Computed values

According to RPBE//rev-vdW-DF2, *H₂O → *OH + *H on Ru(0001) predosed with oxygen to 7.9 atoms nm⁻² (1.02 nm² cell) (remark: not checked against measurements) has a reaction energy E_rxn, non-interacting separate adsorbates of 0.71 eV.
At the RPBE//rev-vdW-DF2 level, the reaction MoH(Cp)* → Mo(Cp)* + H* on Mo(110) (remark: this method puts whole depositions too far uphill) shows a reaction energy E_rxn, non-interacting separate adsorbates of 0.06 eV.